Simulation summary

A defect pair of vanadium incorporated on the Si sublattice and Cl incorporated on the C sublattice in 4H-SiC (P6<sub>3</sub>mc, No. 186) (4H polytype, charge +3, spin 1/2, on the quasi-cubic site of C and the quasi-cubic site of Si, about Cs symmetry, nucleus: Cl with 3 Si at 2.30 to 2.31 Å and 1 V at 2.47 Å, part of the defect, 2.47 Å from the atom with the most spin) was studied in r²SCAN on HSE06 geometries (remark: the isotropic part lacks core polarization; in a test radical the isotropic part was over 25% off the all-electron value), where its ³⁵Cl isotropic hyperfine coupling constant equals -2.64 MHz and its axial part b of the chlorine-35 hyperfine interaction (where A∥ = a + 2b) equals -0.33 MHz.